When Ni substituting for Ag in Au6Ag in P4/mmm (1 in 4) is calculated with vdW-DF3-opt2, the D(E) averaged from about 0.4 eV below to about 0.4 eV above E_F is 0.314 states/eV per atom.
We ran WC on a neutral tellurium vacancy (7-fold site) in monoclinic K3SiTe3 in C2/m (periodic cell with 28 atoms) and found that its calculated widest gap in the density of states around E_F is 1.465 eV and its calculated energy separation between the highest filled and lowest empty states is 1.465 eV.
We ran AM05 on the (11-20) surface of CoNiCu4 in P3m1 (6.2 Å film) (remark: doubtful: it includes the strain energy of another functional's geometry) and found that its specific surface energy is 2.57 J m⁻².
We ran MACE-MPA-0 (machine-learned potential) on a neutral indium-on-gallium antisite (site 3 of 3) in monoclinic ordered In0.4Ga0.6N in Cm (30-atom host supercell, chemical potentials taken from the elemental phases) and found that its energy of formation is 1.00 eV.
We ran r²SCAN+SOC on the (100) surface of SrZnO2 in Pnma (14.5 Å film) (remark: doubtful: it includes the strain energy of another functional's geometry) and found that its specific surface energy is 1.29 J m⁻².
We ran optPBE-vdW on a substitutional barium impurity at the strontium site in orthorhombic Sr2CaZn3Sn4 in C222 (1 out of 6) (remark: doubtful: it includes the strain energy of another functional's geometry) and found that its substitutional energy is -0.28 eV.
When Os substituting for Fe in Nb2V3Fe in R-3m (1 in 4) is calculated with GGA-PBEsol, the D(E) averaged from about 0.4 eV below to about 0.4 eV above E_F is 1.009 states/eV per atom.
We ran HSE on rhombohedral Sr4Pt2Pd in R-3m and found that its Debye temperature from elastic constants is 182.6 K.